ordered ZnS₀.₇₅Te₀.₂₅ [No. 160], neutral vacancy on the zinc sublattice (site 4 of 4), 32-atom cell, from the pure elements | GGA-PBEsol (remark: doubtful) | ΔEf: 2.80 eV